{"formula": "amorphous InGaZnO4 (a-InGaZnO4)", "case": "O atom (neighbours Zn at 1.90 Å (which has 4 O), Zn at 1.94 Å (4 O), Zn at 1.98 Å (4 O), In at 2.12 Å (4 O); 2.99 Å from the defect) at an O vacancy (charge +1; the missing O was bonded to 3 In; nearest metals In at 1.9 Å, In at 2.0 Å, In at 2.2 Å, Zn at 3.1 Å and In at 3.2 Å)", "xc": "DFT (r2SCAN)", "remark": "not checked against measurements; a learned potential made the glass; it may ionize in a larger cell; this form is never the stable one in HSE06", "isotropic ¹⁷O hyperfine coupling [MHz]": -68.0, "principal ¹⁷O hyperfine value (smallest in size) [MHz]": -55.0, "principal ¹⁷O hyperfine value (middle in size) [MHz]": -55.3, "principal ¹⁷O hyperfine value (largest in size) [MHz]": -93.7}